r²SCAN+rVV10 run on RbK2AgBr4 (space group Cmcm) finished: modulus of the potassium nuclear quadrupole coupling e²Qq/h = 1.02 MHz, highest zero-field quadrupole resonance frequency of the K nuclei = 0.511 MHz, Vzz(Ag) = -1.08 ×10²¹ V/m², ηQ(Ag) = 0.10